Computed values

[r²SCAN] CeOsGe (P4/nmm): maximum on-site magnetic moment = 0.75 Bohr magnetons, magnetization = 0.00 T, magnitude of the spin polarization at the Fermi level = 0.0 %, ferromagnetic stabilization energy relative to the lowest competing magnetic order = -4 meV per magnetic atom
[HSE06] Cs3 O3 Sc1 (C2/m, monoclinic): calculated energy gap = 4.1 eV
[HSE06] F5 Ni1 Rb2 (P4/mmm, tetragonal): maximum on-site magnetic moment = 0.85 Bohr magnetons, magnetization = 0.00 T, ferromagnetic stabilization energy relative to the lowest competing magnetic order = -65 meV per magnetic atom
[r2SCAN+U] KCoCl4 (F222): calculated density = 1.45 g/cm3, E_hull (compound itself excluded from the hull) = 141 meV atom⁻¹
[PBE] Ge1 Mn1 Te2 (R-3m, rhombohedral): maximum on-site magnetic moment = 4.17 Bohr magnetons, magnetization = 0.00 T, magnitude of the spin polarization at the Fermi level = 0.0 %, ferromagnetic stabilization energy relative to the lowest competing magnetic order = -62 meV per magnetic atom
[r²SCAN] Li4CoCu7Si4 (P-43m): formation enthalpy = -0.2 eV atom⁻¹
[r2SCAN+rVV10] Br3 Rb1 Tl2 (P-3m1, trigonal): mean atomic volume = 32 Å³ per atom
[r2SCANh] F8 La2 Sr1 (P4/mmm, tetragonal): calculated E_g^dir = 8.60 eV, calculated density = 4.44 g/cm3, E_hull (compound itself excluded from the hull) = 103 meV atom⁻¹